With CCSD(T)//ωB97X-D3(BJ), we obtain for the gas-phase dissociation Ga(allyl)Me2 → GaMe2 + allyl (remark: not checked against measurements) a bond strength (BDE, 0 K) of 2.65 eV.
Calculations on Si(CF3)Cl2 → Si(CF3)Cl + Cl (gas phase) with r2SCAN-D4//ωB97X-D3(BJ) (remark: not checked against measurements) yield a bond strength (BDE, 0 K) of 3.57 eV.
Calculations on CHI3 → CHI2 + I (gas phase) with CCSD(T)//ωB97X-D3(BJ) (remark: not checked against measurements) yield a bond strength (BDE, 0 K) of 1.86 eV.
Calculations on the gas-phase dissociation Sn(OH)(dmap) → Sn(OH) + dmap (dmap: 1-dimethylamino-2-propoxo) with ωB97M-V//ωB97X-D3(BJ) (remark: not checked against measurements) yield a bond strength (BDE, 0 K) of 4.18 eV.
Calculations on ZnFBr → ZnF + Br (gas phase) with PBE0-D3(BJ)//ωB97X-D3(BJ) (remark: not checked against measurements) yield a bond strength (BDE, 0 K) of 3.81 eV.
Calculations on the gas-phase dissociation MoO2(NEt2) → MoO(NEt2) + O with r2SCAN-D4//ωB97X-D3(BJ) (remark: not checked against measurements) yield a bond strength (BDE, 0 K) of 6.80 eV.
With CCSD(T)//ωB97X-D3(BJ), we obtain for the gas-phase dissociation GeH2F → GeH2 + F (remark: not checked against measurements) a bond strength (BDE, 0 K) of 4.20 eV.
Calculations on the gas-phase dissociation ZnEt(NCO) → Zn(NCO) + C2H5 with CCSD(T)//ωB97X-D3(BJ) (remark: not checked against measurements) yield a bond strength (BDE, 0 K) of 3.20 eV.
With r2SCAN-D4//ωB97X-D3(BJ), we obtain for the gas-phase dissociation InMe2I → InMeI + CH3 (remark: not checked against measurements) a bond strength (BDE, 0 K) of 2.33 eV.
With r2SCAN-D4//ωB97X-D3(BJ), we obtain for C4H2 → CHCCC + H (gas phase) (parent molecule: butadiyne) (remark: not checked against measurements) a bond strength (BDE, 0 K) of 5.38 eV.
Calculations on CH2FCF3 → CF3CH2 + F (gas phase) (parent molecule: 1,1,1,2-tetrafluoroethane) with PBE0-D3(BJ)//ωB97X-D3(BJ) (remark: not checked against measurements) yield a bond strength (BDE, 0 K) of 4.58 eV.
With ωB97M-V//ωB97X-D3(BJ), we obtain for the gas-phase dissociation Ru(acac)(CO) → Ru(acac) + CO (acac: acetylacetonato) (remark: not checked against measurements; far from the other functionals; a ground state's spin is unsure) a bond strength (BDE, 0 K) of 2.25 eV.
Calculations on MoHF3 → MoHF2 + F (gas phase) with r2SCAN-D4//ωB97X-D3(BJ) (remark: not checked against measurements) yield a bond strength (BDE, 0 K) of 5.35 eV.
Calculations on InH(OH2) → In(OH2) + H (gas phase) with r2SCAN-D4//ωB97X-D3(BJ) (remark: not checked against measurements) yield a bond strength (BDE, 0 K) of 2.57 eV.
With CCSD(T)//ωB97X-D3(BJ), we obtain for the dissociation of gaseous SnH2(SiH3) into SnH2 and SiH3 (remark: not checked against measurements) a bond strength (BDE, 0 K) of 1.70 eV.
With B2GP-PLYP-D3(BJ)//ωB97X-D3(BJ), we obtain for the gas-phase dissociation ScCl2(OiPr) → ScCl(OiPr) + Cl (remark: not checked against measurements) a bond strength (BDE, 0 K) of 5.27 eV.
With CCSD(T)//ωB97X-D3(BJ), we obtain for the gas-phase dissociation dmap → (CH3)2NCH2C(O)CH3 + H (parent molecule: 1-dimethylamino-2-propoxyl radical) (remark: not checked against measurements) a bond strength (BDE, 0 K) of 0.55 eV.
With PBE0-D3(BJ)//ωB97X-D3(BJ), we obtain for the gas-phase dissociation ZnH(NEt2) → Zn(NEt2) + H (remark: not checked against measurements) a bond strength (BDE, 0 K) of 3.38 eV.
Calculations on MgFCl → MgF + Cl (gas phase) with r2SCAN-D4//ωB97X-D3(BJ) (remark: not checked against measurements) yield a bond strength (BDE, 0 K) of 4.67 eV.
Calculations on the gas-phase dissociation Te(SiMe3)F → Te(SiMe3) + F with B2GP-PLYP-D3(BJ)//ωB97X-D3(BJ) (remark: not checked against measurements) yield a bond strength (BDE, 0 K) of 3.36 eV.
With PBE0-D3(BJ)//ωB97X-D3(BJ), we obtain for the gas-phase dissociation SnMe3(tBu) → SnMe2(tBu) + CH3 (remark: not checked against measurements) a bond strength (BDE, 0 K) of 2.87 eV.
Calculations on the gas-phase dissociation Ti(OiPr) → Ti + OiPr with PBE0-D3(BJ)//ωB97X-D3(BJ) (remark: not checked against measurements; a ground state's spin is unsure) yield a bond strength (BDE, 0 K) of 4.20 eV.
With r2SCAN-D4//ωB97X-D3(BJ), we obtain for the gas-phase dissociation Ti(NCO)(OMe)3 → Ti(NCO)(OMe)2 + OCH3 (remark: not checked against measurements) a bond strength (BDE, 0 K) of 4.12 eV.
With B2GP-PLYP-D3(BJ)//ωB97X-D3(BJ), we obtain for the gas-phase dissociation AlMe2(CH2tBu) → AlMe(CH2tBu) + CH3 (remark: not checked against measurements) a bond strength (BDE, 0 K) of 3.43 eV.
With ωB97M-V//ωB97X-D3(BJ), we obtain for the gas-phase dissociation SnMe3(OSiMe3) → SnMe3 + OSiMe3 (remark: not checked against measurements) a bond strength (BDE, 0 K) of 4.34 eV.
Calculations on the gas-phase dissociation SeO2Cl2 → SeOCl2 + O with B2GP-PLYP-D3(BJ)//ωB97X-D3(BJ) (remark: not checked against measurements) yield a bond strength (BDE, 0 K) of 2.13 eV.
Calculations on the gas-phase dissociation ZnEt2(NCMe) → ZnEt(NCMe) + C2H5 (NCMe: acetonitrile) with PBE0-D3(BJ)//ωB97X-D3(BJ) (remark: not checked against measurements) yield a bond strength (BDE, 0 K) of 2.65 eV.
Calculations on the gas-phase dissociation Al(nPr)Cl → Al(nPr) + Cl with CCSD(T)//ωB97X-D3(BJ) (remark: not checked against measurements) yield a bond strength (BDE, 0 K) of 3.63 eV.
Calculations on RuI(CO)2 → Ru(CO)2 + I (gas phase) with PBE0-D3(BJ)//ωB97X-D3(BJ) (remark: not checked against measurements) yield a bond strength (BDE, 0 K) of 2.93 eV.
With B2GP-PLYP-D3(BJ)//ωB97X-D3(BJ), we obtain for the gas-phase dissociation SiCpMe3 → SiMe3 + Cp (remark: not checked against measurements) a bond strength (BDE, 0 K) of 3.26 eV.
Calculations on IrF2Cl → IrF2 + Cl (gas phase) with CCSD(T)//ωB97X-D3(BJ) (remark: not checked against measurements) yield a bond strength (BDE, 0 K) of 2.49 eV.
With B2GP-PLYP-D3(BJ)//ωB97X-D3(BJ), we obtain for the gas-phase dissociation In(MeCp) → In + MeCp (remark: not checked against measurements) a bond strength (BDE, 0 K) of 3.23 eV.